{"formula": "monoclinic C4Ge5Si3", "sg": "Pm", "xc": "GGA-PBE", "cell parameter a [Å]": 6.096, "b-axis length [Å]": 3.474, "c [Å]": 8.553, "theoretical density [g/cc]": 4.543, "average nearest-neighbor distance ⟨dNN⟩ [Å]": 1.949, "lattice angle β of the conventional cell [deg]": 90.49}
{"formula": "monoclinic As3B4Sb", "sg": "Cm", "case": "-1% (001) biaxial strain", "xc": "PET-MAD-S 1.6 (machine-learned potential)", "strain energy per atom [meV atom⁻¹]": 2.597, "avg. in-plane stress (+ = tension) [GPa]": -2.921}
{"formula": "C1b MnPtSn", "case": "+2% (111) biaxial strain", "xc": "GGA-PBEsol", "theoretical energy band gap [eV]": 0.00}
{"formula": "orthorhombic CHf2N3Ti2", "sg": "Pmm2", "xc": "DFT-LDA", "remark": "doubtful: it includes the strain energy of another functional's geometry", "heat of formation [eV/atom]": -1.89}